First-principles data

* Cd4HgS4Te (Cm), -1.6% biaxial strain in the (001) plane: HSE computed minimum direct band gap 0.959 eV, strain energy Es 3.237 meV atom⁻¹, average of the two in-plane principal stresses (tension taken as positive) -1.052 GPa
* monoclinic Sn6H18F2N2Pd (C2/m), at 3 GPa: rVV10 V/N 12 Å³/atom
* rhombohedral Na3NO3Se (R3c), on the lattice of Ag3NO3Se: GGA-PBEsol (remark: doubtful) hole effective mass (harmonic mean over directions) 5.813 m₀
* cubic CaLaAl4 (F-43m): r2SCAN+SOC ΔHf -0.4 eV per atom